Computed values

We ran r2SCAN+U on Li2Fe4O7 (P21) and found that its largest site-resolved magnetic moment is 3.72 μB and its magnetic energy difference ΔE = E_other − EFM (lowest-energy other order) is -287.6 meV per magnetic atom. We ran r²SCAN on Pd5PtCu2 intermetallic (P4/nmm) and found that its formation enthalpy is -0.07 eV atom⁻¹.